DFT results

MoNi₂ (P6/mmm, #191)
functional: MACE-MPA-0 (machine-learned potential)
lowest Γ-point phonon frequency excluding acoustic modes (imaginary reported as negative): 109.9 1/cm

Ag₃GaTe₄ (I4̄2m, #121)
functional: DFT (PBEsol)
lowest Γ-point phonon frequency excluding acoustic modes (imaginary reported as negative): 36.85 1/cm

C₁₀H₄N₄S₄ (P2₁/c, #14)
functional: r2SCAN+D3(BJ)
lowest Γ-point phonon frequency excluding acoustic modes (imaginary reported as negative): 39.33 1/cm

Ta₂PdNi₃Al₂ (P3m1, #156)
functional: PET-OMat-S (machine-learned potential)
lowest Γ-point phonon frequency excluding acoustic modes (imaginary reported as negative): 102.4 1/cm

CuTlTe₂ (P4̄m2, #115)
functional: DFT (PBEsol)
lowest Γ-point phonon frequency excluding acoustic modes (imaginary reported as negative): 35.27 1/cm

OsIn₃ (P4₂/mnm, #136)
functional: HSE06 hybrid DFT
lowest Γ-point phonon frequency excluding acoustic modes (imaginary reported as negative): 52.56 1/cm

Hg₂Sn₂S₃Te (Cm, #8)
functional: SevenNet-0 (machine-learned potential)
lowest Γ-point phonon frequency excluding acoustic modes (imaginary reported as negative): -38.26 1/cm

LiTmNiSn (F4̄3m, #216)
functional: PET-OMat-S (machine-learned potential)
lowest Γ-point phonon frequency excluding acoustic modes (imaginary reported as negative): 143.9 1/cm

Na2UO4 (Pbam)
functional: DFT (PBEsol)
lowest Γ-point phonon frequency excluding acoustic modes (imaginary reported as negative): 55.68 1/cm
one-third of the trace of the high-frequency dielectric tensor: 3.833
n_avg (long-wavelength limit, mean over directions): 1.958

BeCd6Te7 (R3)
functional: r2SCAN meta-GGA
lowest Γ-point phonon frequency excluding acoustic modes (imaginary reported as negative): 39.01 1/cm

USi3 (Pm-3m), +1.5% biaxial strain in the (001) plane
functional: HSE06 hybrid DFT
remark: doubtful: the cells may be in different spin or electronic states, so their differences needn't come from the stated change
lowest Γ-point phonon frequency excluding acoustic modes (imaginary reported as negative): 179.8 1/cm

Ti₄MoCo (Cmmm, #65)
functional: EAM (force field)
lowest Γ-point phonon frequency excluding acoustic modes (imaginary reported as negative): 68.12 1/cm

Fe₅CoNi₆ (Cmmm, #65)
functional: EAM (force field)
lowest Γ-point phonon frequency excluding acoustic modes (imaginary reported as negative): 143.8 1/cm

ZnSiN2 (R3m), on the lattice of ZnGeN2
functional: PET-MAD-S 1.6 (machine-learned potential)
lowest Γ-point phonon frequency excluding acoustic modes (imaginary reported as negative): 183.8 1/cm

Pd₂CuSn (P4/mmm, #123)
functional: optB88-vdW
lowest Γ-point phonon frequency excluding acoustic modes (imaginary reported as negative): 77.48 1/cm

SnSeO₅ (C2/c, #15)
functional: PET-OMat-S (machine-learned potential)
lowest Γ-point phonon frequency excluding acoustic modes (imaginary reported as negative): 34.63 1/cm